Calculated properties

1. KSrBi (P63/mmc), (10-10) surface, 5.1 Å film: r2SCAN meta-GGA vacuum work function 3.30 eV